First-principles data

Formula, Space group, Theory, Atomic volume [Å³/atom]
LaPTe, Pnma, r2SCAN+rVV10, 28.0
Pd13Si2, P-1, DFT-r2SCAN, 14.7